[RPBE on rescaled r²SCAN geometries] single O atom inserted into amorphous Ni55W45, mean across simulation boxes, uncorrected for zero-point motion (remark: not checked against measurements; the glass itself settled at a site, which makes this unsure; a cell of the glass isn't fully settled; a most stable site has a host atom moved to another place, and a lower one may have been missed; a learned potential made the glass): solution energy per atom at the energetically most favourable site, relative to spin-triplet O2(g) = -1.80 eV
[PBEsol on rescaled r²SCAN geometries] single F atom inserted into amorphous Al60Ti40, one simulation cell, energetically preferred site, four Ti atoms at 2.05, 2.05, 2.11 and 2.14 Å, ZPE neglected (remark: not checked against measurements; a learned potential made the glass): energy change per atom on dissolving from F2 gas into the most stable site = -3.49 eV
[PBEsol on rescaled r²SCAN geometries] single O atom inserted into amorphous Ti38B25N37, one simulation cell, energetically preferred site, four Ti atoms at 1.98, 2.00, 2.04 and 2.15 Å, ZPE neglected (remark: not checked against measurements; a site's energy may be too low, if the glass itself settled; a most stable site has a host atom moved to another place, and a lower one may have been missed; a learned potential made the glass): solution energy per atom at the energetically most favourable site, relative to spin-triplet O2(g) = -4.36 eV
[RPBE on rescaled r²SCAN geometries] single Cl atom inserted into amorphous Ta4N, single periodic cell, energetically preferred site, surrounded by Ta at 2.47, 2.54, 2.64, 2.64, 2.70 Å, static energies without ZPE (remark: not checked against measurements; a most stable site has a host atom moved to another place, and a lower one may have been missed; a learned potential made the glass): energy change per atom on dissolving from Cl2 gas into the most stable site = 0.33 eV